When Sc2SbSe [R-3m] is calculated with EV93, the density of states within about 0.2 eV of the Fermi level is 0.467 states/eV per atom and the mean Fermi velocity is 4.975 10⁵ m/s.
When Ba4GeBr4 [C2/m] is calculated with PBE0-1/3, the calculated widest gap near the Fermi level is 1.790 eV and the calculated gap between filled and empty levels is 1.790 eV.
We ran HSE06 hybrid DFT on RuIrNi2Al4 [R-3m] and found that its density of states within about 0.4 eV of the Fermi level is 0.381 states/eV per atom.
When P(Cu)[0] in Cu3PS4 [P-43m] (32-atom simulation cell) is calculated with HSE06 hybrid DFT, the density of states within about 0.4 eV of the Fermi level is 0.011 states/eV per atom.
When Va(O)[0] (2-fold site) in MgC2O4 [P2_1/c] (28-atom host supercell, chemical potentials taken from the elemental phases) is calculated with DFT (PBEsol), the formation energy is 5.05 eV.
When a neutral Hf vacancy (site 1 of 3) in Hf3Pt2S3Se7 [P3m1] (45-atom cell, from the pure elements) is calculated with PET-OMAD-S+D3(BJ) (machine-learned potential), the formation energy is 6.39 eV.
When an atomically thin sheet of YBr3 [R-3] (N = 3 layers) is calculated with HSE06+D3(BJ), the electron effective mass is 1.13 electron masses.
When a film, in (11-20) orientation, of BaRhCu2 (≈8-Å-thick layer with the outermost Cu substituted by Pd, indices in the ordered crystal's lattice basis) is calculated with DFT-LDA, the work function is 3.46 eV.
We ran DFT (PBEsol) on Fe6CrMo2Mn3 [Immm] and found that its energy of mixing from Fe2CrMn and Fe2MoMn in the Fm-3m structure is 7.271 meV/atom, its Poisson's ratio (Hill average) is 0.332, its longitudinal speed of sound in a polycrystal is 6.493 km/s, its transverse speed of sound in a polycrystal is 3.258 km/s and its elastic Debye temperature is 481.1 K.
We ran vdW-DF-cx on Ge(Al) (next to 10 Al and 3 Co) in Co2Al5 [P6_3/mmc] (1 in every 20 substituted) (remark: doubtful: it includes the strain energy of another functional's geometry) and found that its substitution energy is 0.67 eV.
When Va(Ga)[0] (5-fold site) in Sr3Pt4Ga7 [P-1] (28-atom host supercell, chemical potentials taken from the elemental phases) is calculated with MS1 (remark: doubtful: it includes the strain energy of another functional's geometry), the formation energy is 1.35 eV.
We ran HISS on a (110)-oriented KBaSb surface [F-43m] (film thickness 14.4 Å) and found that its calculated band gap is 1.40 eV.
When Zr substituting for Ca in Ca2IrPt3Si4 [C222] (1 in 6) is calculated with r2SCAN meta-GGA, the density of states within about 0.4 eV of the Fermi level is 0.342 states/eV per atom.
When a (100)-oriented Sc5Al3 surface [I4/mmm] (film thickness 8.7 Å) is calculated with DFT (PBEsol), the work function is 3.49 eV.
We ran DFT-LDA on Ca2Ag2Al3Ga3 [C2] (remark: doubtful: it includes the strain energy of another functional's geometry) and found that its energy of mixing from CaAgGa3 and CaAgAl3 in the I4mm structure is -50.42 meV/atom.
When a (100)-oriented ZrRh2 surface [Pnma] (film thickness 8.3 Å) is calculated with HSE06 hybrid DFT (remark: doubtful: it includes the strain energy of another functional's geometry), the surface energy is 2.14 J/m².
When Al(Ru)[0] (next to 4 Al, 1 Nb and 3 Ti) in Ti2NbRu6Al3 [P-3m1] (36-atom simulation cell) is calculated with r2SCAN meta-GGA, the density of states within about 0.4 eV of the Fermi level is 0.447 states/eV per atom.
When the (110) surface of Ti5Rh4Pd [P4/mmm] (8.2 Å film) is calculated with DFT-LDA (remark: doubtful: it includes the strain energy of another functional's geometry), the surface energy is 2.32 J/m².
When the (010) surface of IrPdSi2 [P21/m] (5.3 Å film) is calculated with r2SCAN meta-GGA, the work function is 4.92 eV.
We ran DFT-LDA on Pd4Se7S [P3m1] (remark: doubtful: it includes the strain energy of another functional's geometry) and found that its energy of mixing from PdSe2 and PdS2 in the P-3m1 structure is 1.643 meV/atom.
We ran DFT (PBEsol) on CaBi2O6 [P-31m] (remark: without LO-TO splitting) and found that its highest zone-center phonon is 560 cm⁻¹.
We ran DFT (PBEsol) on a film, in (101) orientation, of Pt4AgCu5 (film thickness ca. 8 Å, Miller indices {501} in the underlying tetragonal lattice, Co substitution at the outermost Cu positions) and found that its mean distance to the nearest neighbour is 2.521 Å, its height between the outermost atoms is 7.616 Å and its distance from a replaced site to the nearest atom of the rest of the film is 2.410 Å.
When Va(Ta)[0] (site 3 of 3) in Ta3W3Mo [Cm] (28-atom host supercell, chemical potentials taken from the elemental phases) is calculated with r2SCAN meta-GGA, the formation energy is 4.05 eV.
We ran PET-OMAD-S (machine-learned potential) on SrAu3 [R-3m] and found that its volume is 23.3 Å³ per atom.